Calculated properties

r2SCAN predicts that α-Ga2O3 (R-3c) with 1.56 at.% of the Ga sublattice occupied by Sb (6.5×10^20 cm^-3) (neutral dopants on a regular lattice, r2SCAN cell of the dopant-free crystal, SOC off) (remark: not checked against measurements) has a theoretical band centre of the Sb s gap band above the VBM of 2.53 eV, a theoretical Sb s in-gap band minimum above the valence-band edge of 2.43 eV, a theoretical Sb s gap-band top above the valence-band top of 2.55 eV, a Sb s gap-state filling of 100 % and a share on Sb of the Sb s level in the gap of 34 %.